Computed values

crystalline Mo₂Cl₁₀, molecular crystal, space group P21/c, Z = 4 in the primitive cell; rev-vdW-DF2 (remark: the crystal's vibrations may need more k-points; the crystal's electronic state is unsure); lowest optical phonon wavenumber at Γ 24 cm-1